| compound | system | functional | remark | binding energy to a neighbouring Pd vacancy (positive if they attract) [eV] | barrier to hop into a neighbouring Pd vacancy [eV] |
|---|---|---|---|---|---|
| Pt at an Pd site in a-Pd80Si20 | site-averaged | PBEsol on r2SCAN geometries | not checked against measurements; a learned potential made the glass; sites were chosen for an easy hop of the host's atom | -0.05 | 0.26 |